Calculated properties

Compound; Symmetry; Method; Result
SrH2BrF8; P-1; HSE06; theoretical least direct gap 2.26 eV
TiZrCSe; P-3m1; r2SCAN; "nearest neighbours (Ti–C) 2.22 Å; nearest neighbours (Zr–C) 2.31 Å; nearest neighbours (Ti–Se) 2.65 Å"
SrPt6B4; P-3m1; r2SCAN; "states at the Fermi level per eV per atom of its element (Sr 4d) 0.053; states at the Fermi level per eV per atom of its element (Pt 5d) 0.25; states at the Fermi level per eV per atom of its element (B 2p) 0.25"
RhSrSi2; P21/m; r2SCAN; "field gradient Vzz (Sr) 0.64 ×10²¹ V/m²; field gradient's asymmetry (Sr) 0.18; quadrupole coupling size (Sr) 4.74 MHz; highest NQR line (Sr) 0.789 MHz; field gradient Vzz (Rh) -5.90 ×10²¹ V/m²; field gradient's asymmetry (Rh) 0.17"